Formula & Space group & Method & Result & experimental value \\
\hline
Sn3O4 & C2/m & r2SCAN meta-GGA & high-frequency dielectric constant 6.02 & - \\
CsCl-type CsF & - & r2SCAN meta-GGA & high-frequency dielectric constant 2.53; lowest Γ-point optical vibrational wavenumber 90 1/cm; highest Γ-point phonon frequency including LO–TO splitting 229 1/cm; average polar-mode frequency ⟨ω⟩ 90 1/cm & CsF (Fm-3m): electronic permittivity 2.16 \\
PbClF & Pnma & HSE06 hybrid DFT & high-frequency dielectric constant 3.92; wavenumber of the softest optical phonon 30 1/cm; maximum vibrational wavenumber 343 1/cm & - \\
PbTeO3 & P21/m & r2SCAN meta-GGA & high-frequency dielectric constant 5.04 & - \\
Sc(CO3)F & Pmma & HSE06 hybrid DFT & high-frequency dielectric constant 2.60; lowest Γ-point optical vibrational wavenumber 71 1/cm; highest Γ-point phonon frequency including LO–TO splitting 1817 1/cm & - \\
KCuThTeS2 & Cmcm & r2SCAN meta-GGA & high-frequency dielectric constant 5.31; lowest Γ-point optical vibrational wavenumber 30 1/cm; highest Γ-point phonon frequency including LO–TO splitting 287 1/cm & - \\
Ba2LuPaO6 & Fm-3m & r2SCAN meta-GGA & high-frequency dielectric constant 4.13; lowest Γ-point optical vibrational wavenumber -139 1/cm; highest Γ-point phonon frequency including LO–TO splitting 783 1/cm & - \\
LiVRhGa & F-43m & r2SCAN meta-GGA & high-frequency dielectric constant 32.63 & - \\
1T-ZrS2 & P-3m1 & r2SCAN meta-GGA & high-frequency dielectric constant 8.09 & electronic permittivity 9.23 (CdI2 type, in the basal plane, 298 K, infrared reflectance) \\
Be7SiN6 & Pc & r2SCAN meta-GGA & high-frequency dielectric constant 4.37; wavenumber of the softest optical phonon 202 1/cm; highest Γ-point phonon frequency including LO–TO splitting 1124 1/cm; width of the negative-permittivity region between 770 and 1250 cm⁻¹ 132 1/cm & - \\
β-PbO & Pbcm & r2SCAN meta-GGA & high-frequency dielectric constant 6.21 & - \\
CsBiHgSe3 & Cmcm & r2SCAN meta-GGA & high-frequency dielectric constant 8.07 & - \\
Na3(SeO4)F & P-43m & r2SCAN meta-GGA & high-frequency dielectric constant 2.27; lowest Γ-point optical vibrational wavenumber 119 1/cm; highest Γ-point phonon frequency including LO–TO splitting 918 1/cm; average polar-mode frequency ⟨ω⟩ 149 1/cm & - \\
Na3Li3Sc2F12 & Ia-3d & r2SCAN meta-GGA & high-frequency dielectric constant 2.00; lowest Γ-point optical vibrational wavenumber 65 1/cm; highest Γ-point phonon frequency including LO–TO splitting 633 1/cm & - \\
Ca2ReO5(CN) & P1 & r2SCAN meta-GGA & high-frequency dielectric constant 2.96 & - \\
RbCu2RhBr6 & P-31m & r2SCAN meta-GGA & high-frequency dielectric constant 7.17 & - \\
trigonal K3NaCr2O8 & - & r2SCAN meta-GGA & high-frequency dielectric constant 2.71; wavenumber of the softest optical phonon 35 1/cm; highest Γ-point phonon frequency including LO–TO splitting 1030 1/cm; inverse effective dielectric constant (1/ε_∞ − 1/ε_0) 0.252 & - \\
Cu2GeS3 & Cmc21 & r2SCAN meta-GGA & high-frequency dielectric constant 10.22; lowest Γ-point optical vibrational wavenumber 64 1/cm; highest Γ-point phonon frequency including LO–TO splitting 418 1/cm & - \\
beta-LuBO3 & - & r2SCAN meta-GGA & high-frequency dielectric constant 3.26; lowest Γ-point optical vibrational wavenumber 104 1/cm; highest Γ-point phonon frequency including LO–TO splitting 1377 1/cm; average polar-mode frequency ⟨ω⟩ 170 1/cm & - \\
Sb2O2(CO3) & C2221 & r2SCAN meta-GGA & high-frequency dielectric constant 5.63 & - \\
LiBF4 & P63 & r2SCAN meta-GGA & high-frequency dielectric constant 1.55 & - \\
SrRe2O8 & P-3 & r2SCAN meta-GGA & high-frequency dielectric constant 2.51; lowest Γ-point optical vibrational wavenumber -26 1/cm; highest Γ-point phonon frequency including LO–TO splitting 1035 1/cm & - \\
LiRaBr3 & Pm-3m & r2SCAN meta-GGA & high-frequency dielectric constant 3.58 & - \\
ZnO & - & r2SCAN meta-GGA & high-frequency dielectric constant 4.35 & electronic permittivity 3.75 (wurtzite) \\
La3CuGeO7 & P63 & r2SCAN meta-GGA & high-frequency dielectric constant 4.55; lowest Γ-point optical vibrational wavenumber 63 1/cm; highest Γ-point phonon frequency including LO–TO splitting 779 1/cm; average polar-mode frequency ⟨ω⟩ 128 1/cm & - \\
TlBr3 & R-3m & r2SCAN meta-GGA & high-frequency dielectric constant 6.53 & - \\
Ra2SrCl6 & I4/mmm & r2SCAN meta-GGA & high-frequency dielectric constant 2.77 & - \\
BaAc2Te4 & I-42d & r2SCAN meta-GGA & high-frequency dielectric constant 8.11 & - \\
Bi2ZnPdO6 & P21/c & r2SCAN meta-GGA & high-frequency dielectric constant 8.82; lowest Γ-point optical vibrational wavenumber 61 1/cm; highest Γ-point phonon frequency including LO–TO splitting 596 1/cm; average polar-mode frequency ⟨ω⟩ 144 1/cm & - \\
KAsS2 & C2/c & r2SCAN meta-GGA & high-frequency dielectric constant 5.17 & - \\
CaZrF6 & Cmme & r2SCAN meta-GGA & high-frequency dielectric constant 2.42; lowest Γ-point optical vibrational wavenumber -36 1/cm; highest Γ-point phonon frequency including LO–TO splitting 645 1/cm & - \\
vacancy-ordered double perovskite Cs2GeCl6 & - & HSE06 hybrid DFT & high-frequency dielectric constant 2.61; lowest Γ-point optical vibrational wavenumber 46 1/cm; highest Γ-point phonon frequency including LO–TO splitting 331 1/cm & - \\